Simulation summary

(111) rs-MgO/rs-BeO SL, alternating 4 and 2 cation layers, zero stress, space group P21/m, pseudocubic axes with a ≤ b ≤ c | PBEsol on r²SCAN+rVV10 geometries (remark: not checked against measurements) | a-axis Born effective charge averaged over the Mg atoms: 1.94 e | average Born dynamical charge of Mg along b: 1.94 e | mean magnesium Born dynamical charge along c: 1.96 e | a-axis Born effective charge averaged over the Be atoms: 1.91 e | average Born dynamical charge of Be along b: 1.91 e | mean beryllium Born dynamical charge along c: 1.58 e
rocksalt MgO with 2 Ge_Mg and 2 V_Mg per 16 f.u., most stable configuration found, fully relaxed, P4mm symmetry, pseudocubic a ≤ b ≤ c | PBEsol on r²SCAN+rVV10 geometries (remark: not checked against measurements) | a-axis Born effective charge averaged over the Mg atoms: 1.94 e | average Born dynamical charge of Mg along b: 1.99 e | mean magnesium Born dynamical charge along c: 1.99 e | a-axis Born effective charge averaged over the Ge atoms: 4.58 e | average Born dynamical charge of Ge along b: 3.27 e | mean germanium Born dynamical charge along c: 3.27 e